Computed values

When SiH2Cl adsorbed at Ni/Si-terminated NiSi(111) with 1.9 nm⁻² of pre-adsorbed Me-amd (1.54 nm² cell, Me-amd: N,N'-dimethylacetamidinate) is calculated with rev-vdW-DF2 (remark: the layer rearranges into a higher form than its reference, and a lower one may exist; the search may have missed a lower arrangement of the layer), the shortest bond between an Si atom of the adsorbate and an Si atom of the surface is 2.34 Å, the intra-adsorbate Si–H bond length is 1.50 Å and the intra-adsorbate Si–Cl bond length is 2.14 Å.